We ran DD-PBE0 on HSE06 geometries on a Mg substitutional on Hf (MgHf) in monoclinic HfO2 (charge -1, spin 1/2, about C1 symmetry, nucleus: O with 2 Hf at 2.16 to 2.23 Å and 1 Mg at 2.17 Å, with the most spin) (remark: this charge is never the stable one) and found that its isotropic ¹⁷O hyperfine coupling a is -42.3 MHz, its axial ¹⁷O hyperfine coupling b (A∥ = a + 2b) is -125 MHz, its quadrupole coupling eQVzz/h of ¹⁷O is -14.8 MHz and its net spin on the atom (in its Voronoi cell) is 0.853 electrons.
We ran ωB97M-V//ωB97X-D3(BJ) on the gas-phase dissociation CoOCl2⁺ (rearranged) → CoOCl⁺ + Cl (remark: not checked against measurements; unsure, as CCSD(T) disagrees; a ground state's spin is unsure) and found that its dissociation energy at 0 K is 2.36 eV.
When the gas-phase reaction NbO2Cl⁻ → NbOCl⁻ + O is calculated with ωB97M-V//ωB97X-D3(BJ) (remark: not checked against measurements), the dissociation energy at 0 K is 7.41 eV.
When the gas-phase dissociative ionization e⁻ + HfCl2(OtBu) → HfCl2 + OtBu⁺ (rearranged) + 2 e⁻ is calculated with B2GP-PLYP-D3(BJ)//ωB97X-D3(BJ) (remark: not checked against measurements; spin-contaminated), the thermochemical threshold energy at 0 K is 11.37 eV.
We ran a mean-field microkinetic model on optB88-vdW//rev-vdW-DF2 (worse than guessing on published processes) on CoAl thermal ALD on Al/Co-terminated CoAl(110) using sequential CoCl2, Al(N(CH3)2)3 and H2 pulses (doses: 10 Pa for 2 s then 100 Pa for 10 s then 100 Pa for 10 s, with 5 s purges) (remark: this model missed its lab check; growth from the precursor alone may be false; self-limited growth, with solid C favoured; the amount may depend on the film's assumed reach) and found that its net Al growth per cycle (200 °C) is 27 atoms/nm² and its net Co growth per cycle (200 °C) is 27 atoms/nm².
When H2O adsorbed on a full inhibitor layer of hexanethiol (bound by HexSH → C6H13S* + ½ H2; 5.7 per nm²) on bare Ru(0001) (1.57 nm² cell, gas at 10 Pa) is calculated with transition-state theory on optB88-vdW//r²SCAN+rVV10 (remark: r2SCAN+rVV10 missed its lab check on layers' densities and losses), the log10 of the equilibrium fractional coverage by the intact molecule, ignoring reactions (250 °C) is -9.0.
We ran DFT-r2SCAN on interstitial oxygen in amorphous gallium zinc oxide (Ga:Zn = 5:1) (charge -2, as an oxide ion, with O bonded to Ga at 1.86 Å, Ga at 1.88 Å, Ga at 1.93 Å) (remark: a learned potential made the glass) and found that its highest harmonic wavenumber of the defect's atoms, with the host held is 676 cm-1 and its Bader charge of that O is -1.34 e.
When a N–C defect pair (NO–CO) in baddeleyite (ZrO2) (q = +1, 3-fold coordinated O site, host O–Zr bond lengths 2.05–2.16 Å) is calculated with DFT-r2SCAN, the Bader charge of Zr (one atom 3.7 Å from the defect's centre) is 2.65 e, the Bader charge of O (one atom 4.0 Å from the defect's centre) is -1.31 e and the Bader charge of O (one atom 4.4 Å from the defect's centre) is -1.34 e.
We ran rev-vdW-DF2//r²SCAN+rVV10 on tetrakis(dimethylamido)hafnium adsorbed on a full inhibitor layer of (dimethylamino)trimethylsilane (bound by SiMe3(NMe2) + H* → SiC3H9* + C2H7N; 2.7 per nm²) on amorphous MoO3 with 4.1 × 10¹⁴ OH/cm² (model of Mo native oxide) (1.46 nm² supercell) (remark: not checked against measurements; one patch of a glass that a learned potential made) and found that its molecular adsorption energy (negative if bound) is -0.68 eV.
When the reaction Ni(PF3)4(g) + 6 SiH2Cl2(g) → NiSi2(s) + 4 SiHCl3(g) + 4 PF3(g) + 4 H2(g) is calculated with RPBE//rev-vdW-DF2 (remark: this method missed its lab check, putting depositions too far uphill), the electronic reaction energy is 0.48 eV, the reaction free energy with each gas at 1 bar (200 °C) is -2.86 eV, the reaction free energy with each gas at 1 bar (300 °C) is -3.46 eV and the reaction free energy with each gas at 1 bar (400 °C) is -4.07 eV.
When an Ir cluster of 4 atoms on the Si(111) surface, each top Si site bearing a single CH3 (most stable configuration found, no reaction with the surface) is calculated with r²SCAN+rVV10 (remark: this method missed its lab check; may include a change of the surface itself; an atom lies within the surface; includes the cost of raising sunken adatoms to the surface; rests on an intact structure that is metastable against reacting with the surface), the binding energy per atom against isolated adatoms (positive if bound) is -0.05 eV and the energy to detach one atom as an isolated adatom is 1.34 eV.
When the breakup of surface-bound RhCl(PF3)2 into adsorbed RhCl(PF3) and PF3 fragments on the (111) face of rhodium already carrying 6.4 CH3 per square nanometer (surface cell area 1.57 nm²) is calculated with harmonic transition-state theory on r²SCAN+rVV10//rev-vdW-DF2 (remark: the same calculation in rev-vdW-DF2 missed its lab check on clean surfaces' barriers; the barrier may be too high, as the path starts above the reactants' lowest state; the slab's lower magnetic state isn't used; may be too fast, as any rise to the separated fragments isn't counted), the log10 of the forward rate constant in s⁻¹ (200 °C) is 4.6, the log10 of the forward rate constant in s⁻¹ (300 °C) is 6.0, the log10 of the forward rate constant in s⁻¹ (400 °C) is 7.0 and the log10 of the reaction probability per collision from the gas (300 °C, if the layer doesn't block it) is 0.0.
We ran DFT-HSE06 on interstitial Ag (Ag_{i}) diffusion in beta-Si3N4 [P63/m, no. 176] (path: the lowest for long-range travel along one line, charge 0) (remark: not checked against measurements) and found that its migration barrier is 0.07 eV and its migration volume (positive if pressure raises the barrier) is 0.0 Å³.
We ran DFT-r2SCAN on Zr–vacancy pair on the Si sublattice in ZrSi [Cmcm, no. 63] (remark: not checked against measurements) and found that its migration volume (along c) is 4.6 Å³, its Vineyard attempt frequency (along c) is 26 THz and its magnitude of the saddle's imaginary frequency (along c) is 1.9 THz.
We ran r²SCAN-D4//ωB97X-D3(BJ) on the gas-phase dissociative ionization e⁻ + SiMe2(nPr) → SiMe2⁺ + nPr + 2 e⁻ (remark: not checked against measurements) and found that its thermochemical threshold energy at 0 K is 10.09 eV.
When the reaction O-Hf(OMe)3* + H2O → O-Hf(OH)(OMe)2* + MeOH (co-reactant's ligand exchange; following O-H* + Hf(OMe)4 → O-Hf(OMe)3* + MeOH; the grafted Hf is bonded to one O and one OH of the surface) on α-cristobalite SiO2(101) terminated by 4.9 non-geminal single silanol groups per nm² (1.63 nm² surface cell) is calculated with r²SCAN+rVV10, the length of the new Hf-O bond in the product is 2.04 Å.
We ran ωB97X-D3(BJ) on gaseous AsO2I⁺ (doublet, cation of: iododioxoarsenic) and found that its highest Hirshfeld spin population on one O atom is 0.89 and its Hirshfeld spin population on the I atom is 0.07.
We ran LC-ωPBE-D3(BJ)/SMD//B3LYP-D4 on Si–O bond cleavage in Si(OH)F2-OSiH3 (a cluster model of SiO2) by aqueous NH2OH attacking through its O atom (with 3 extra explicit water molecules and 1 M etchant, via an associative route) (remark: this method missed its lab check) and found that its Gibbs energy of the reactant complex relative to the separated reactants (25 °C) is 7.9 kJ/mol, its Gibbs energy of the first transition state relative to the separated reactants (Si-O forms, 25 °C) is 22.1 kJ/mol, its Gibbs energy of the first intermediate relative to the separated reactants (adduct, 25 °C) is -3.5 kJ/mol, its Gibbs energy of the second transition state relative to the separated reactants (Si-O forms, 25 °C) is 38.8 kJ/mol, its Gibbs energy of the second intermediate relative to the separated reactants (adduct, 25 °C) is 24.5 kJ/mol and its Gibbs energy of the third transition state relative to the separated reactants (3 H transfers, 25 °C) is 52.5 kJ/mol.
When a single gas-phase pair of neutral B and As atoms (lowest-lying state found, classical elastic scattering, repulsive part of the interaction, vs. relative kinetic energy) is calculated with scalar-relativistic MP2 (remark: not checked against measurements), the momentum-transfer cross section (at 100 eV) is 2.11 Å², the momentum-transfer cross section (at 300 eV) is 1.13 Å², the momentum-transfer cross section (at 1000 eV) is 0.517 Å² and the momentum-transfer cross section (at 3000 eV) is 0.206 Å².
We ran transition-state theory on optB88-vdW//r²SCAN+rVV10 on MoO2Cl2 adsorbed on a full inhibitor layer of trimethoxy(phenyl)silane (bound by SiPh(OMe)3 → SiC8H11O2* + CH3O*; 1.1 per nm²), less one molecule per cell, on clean TiN (100) facet (1.78 nm² supercell) (remark: not checked against measurements; with estimated vibrations) and found that its Arrhenius activation energy of molecular desorption (400 °C) is 4.56 eV, its log10 of the rate constant of molecular desorption in s⁻¹ (250 °C) is -24.9, its log10 of the rate constant of molecular desorption in s⁻¹ (400 °C) is -15.1 and its log10 of the rate constant of molecular desorption in s⁻¹ (550 °C) is -8.9.
We ran DFT-r2SCAN on an O atom (bonded to 1 Ga and 3 Zn; 3.90 Å from the defect) at interstitial H (charge +1; as a hydroxyl; nearest metals Ga at 2.4 Å, In at 2.6 Å, In at 2.6 Å, Zn at 2.7 Å and Zn at 2.9 Å) in In-Ga-Zn oxide (amorphous, 1:3:6 metal atomic ratio) (remark: not checked against measurements; a learned potential made the glass; without the cell's charged background, about 0.2 eV higher per unit of positive charge; with the core hole its sign may differ) and found that its initial-state O 1s binding-energy shift (relative to its element's mean in the defect-free film) is 0.43 eV and its initial-state O 1s binding-energy shift (relative to the same atom without the defect) is 0.06 eV.
We ran rev-vdW-DF2 on RuH(PF3)4 adsorbed on Ru/Si-terminated CsCl-type RuSi(110) (remark: some starts fell apart, so it may be short-lived) and found that its net Bader charge on the adsorbate is -0.15 e, its work function change on adsorption (one adsorbate per 1.7 nm²) is -0.12 eV and its highest harmonic wavenumber of the adsorbate is 1293 cm-1.
When the reaction Si-O + HBr → Si-Br + H-O of one molecule with one Si-O bond in OSG network (SiCOH) of composition Si32C16O48H32 whose bridging units are 25% CH2 (a single 1.62 Å bond, picked for its low product energy, between the attacked Si (bound to 4 O) and the leaving O (bound to 2 Si, bond angle 131°)) is calculated with rev-vdW-DF2 on r²SCAN+rVV10 geometries (remark: the same calculation in r2SCAN+rVV10 missed its lab check on reaction energies; the glass is a bond-switching model), the reaction energy (from the free gas and the empty glass, negative if favourable) is -0.02 eV.
We ran DFT-HSE06 on Mn in an interstitial position (Mn_{i}) in beta-Ga2O3 [C2/m, no. 12] (minimum-energy geometry along the jump path) (remark: a rival form or path lies close; not checked against measurements) and found that its relaxation volume (charge +3, Fermi level at the valence band top) is 16.8 Å³ and its relaxation volume (charge +3, Fermi level at the conduction band bottom) is 39.1 Å³.